Computed values

[r2SCAN+rVV10] a shorted capacitor of wurtzite AlN (0001) between Pt(111) electrodes, 8 cation planes thick, fcc Pt strained to fit the film, single domain, with 1/3 F added for each outermost cation at its top interface, polarized toward the top interface (remark: not checked against measurements): average out-of-plane polar cation–anion displacement in the bulk = 0.59 angstrom